At the r²SCAN+rVV10 level, the etch step (*O)2SiF2 + F(g) → (*O)SiF3 + *O• (F• breaking the Si-O back bond, from the Si side) on amorphous SiO2 with 4.1 F/nm² (initial Si site coordination: 2 F at 1.56/1.58 Å + 2 O at 1.60/1.61 Å, A_cell = 1.45 nm²) (remark: one patch of a glass that a learned potential made; one site of one small amorphous model; the surface is metastable, as it has a lower form) shows a zero-point vibrational energy correction to the barrier from the adsorbed state of 0.00 eV.
At the r²SCAN+rVV10 level, a shorted metal-ferroelectric-metal structure of Pca2_1 Hf0.5Zr0.5O2(001) with W(110) as top and bottom electrodes (8 cation planes thick, ordered alloy, bcc W strained to fit the film, abrupt single-domain model, polarization counted from cubic fluorite, with Zr in place of all the outermost cations at its top interface) (remark: not checked against measurements; such voltages were far off in lab checks, mostly with the wrong sign) shows a built-in bias from the top-minus-bottom electron barrier difference at zero electric displacement of 0.04 V.
At the ωB97X-D3(BJ) level, the transition state of the gas-phase reaction Ru(cyclo[CHCHCHCHN])(EtCp) + Si(OH)3(Si(OH)3) → Ru(cyclo[CHCHCHCHN])(Si(OH)3) + Si(OH)3(cyclo[C(CH2CH3)CHCHCHCH]) (singlet path, step 2 of 2; second reactant: a molecular model of an oxygen vacancy, which is an Si-Si bond; surface modeled: silica) shows a r(Si–C) for the bond made in the reaction of 1.96 Å and a Mayer bond order for the silicon–carbon bond established in the course of the reaction of 0.81.
At the DFT (r2SCAN) level, the Cl dopant at the O site of amorphous Ga-Zn-O with cation ratio Ga:Zn = 1:1 (O site, originally CN = 3 with r(O–Ga) = 1.84, 1.89 Å and r(O–Zn) = 1.91 Å) (remark: a learned potential made the glass; not checked against measurements; one site in one model; includes a lasting rearrangement of the glass) shows a Fermi level, counted upwards from the conduction band minimum, at which the ion takes two electrons and parts into a neutral O vacancy and a distant ion (charge +1) of 0.28 eV.
At the HSE06 on r²SCAN geometries level, Cl on C's site at the C core of the basal 30° Shockley partial in SiC (P63mc) (4H polytype, Burgers vector 1/3⟨1-100⟩, line along ⟨11-20⟩, glide plane (0001), core structure: glide set, with its core atoms paired along the line, one defect per 12.3 Å of line) (remark: not checked against measurements) shows a charge transition level ε(0/-1) in the bulk, relative to the VBM of 2.86 eV.
According to PBEsol on r²SCAN geometries, vacancy-assisted Bi migration in intermetallic Ni2Al3 (P-3m1) (initial configuration Bi on Ni site plus V(Ni), ground-state pair has Bi shifted to the Al site) (remark: not checked against measurements; an upper bound; activation energies built on it missed their lab check) has an activation energy for migration within the (001) plane of 3.08 eV, an upper bound on the 3D migration barrier of 3.60 eV and an E_saddle,max (solute hops) − E_min (solute–vacancy pair) of 2.80 eV.
At the DFT (r2SCAN) level, Mg on Ga's site next to O on As's site in zinc-blende GaAs (F-43m) (charge -2, Cs symmetry, local vibrational mode: the highest of 3) shows a harmonic frequency of 532 cm^-1, an ω_harm (64-site cell, 1 k-point) of 524 cm^-1 and an ω_harm (¹⁶O→¹⁸O at defect O) of 505 cm^-1.
At the LAK on r²SCAN geometries level, SiGe (F-43m) at a substitutional Be doping level of 3.7×10²⁰ cm⁻³ (Ge-site dopant fraction x = 1.56%) (non-SOC calculation, ordered alloy host at its undoped r2SCAN lattice constants, periodic neutral impurity array) (remark: not checked against measurements) shows a no. of itinerant holes per dopant atom of 2.